[r2SCAN ΔSCF] alpha-alumina, C atom occupying an O lattice site, charge -2, atom: C with 5 Al at 1.88 to 2.00 Å, part of the defect (remark: such values missed their lab check; less sure, as charge may have moved towards the hole): ΔE_B(C 1s) relative to C_Al (q = +1) = -12.89 eV, final-state screening term in ΔE_B(C 1s) relative to C_Al(q = +1) = -0.59 eV
[ωB97M-V/SMD//B3LYP-D4] aqueous-phase hydrolytic Si–Br bond scission facilitated by HF in the Si(SiH3)3–Br cluster representing a halogen-etched Si surface, 3 further explicit waters, etchant at 1 mol/L, associative path (remark: this method missed its lab check; rough, as its top isn't a saddle): free energy of activation ΔG_act (25 °C, max. rise from reactants or any prior minimum, even off-path) = 49.1 kJ mol⁻¹, log10 of the Eyring rate constant per bond (s⁻¹) at 25 °C and 1 M etchant = 4.2, per-bond log_10(k_TST/L mol⁻¹ s⁻¹) at 25 °C in the dilute limit = 6.0
[ωB97M-V//ωB97X-D3(BJ)] gaseous AsF2Br, name: bromodifluoroarsine (remark: not checked against measurements): first adiabatic ionization energy = 11.05 eV, EA_adiab = 1.43 eV, vertical detachment energy of the anion = 3.65 eV
[RPBE//r2SCAN+rVV10] β-PbF2 (111) surface, reaction Pb(hfac)* + F* → Pb vacancy + PbF(hfac)(g) at a top Pb atom (originally bonded to 7 F), 1.35 nm² cell (remark: not checked against measurements; the vacancy's form may be peculiar to r2SCAN+rVV10): desorption energy of the etching product = 1.31 eV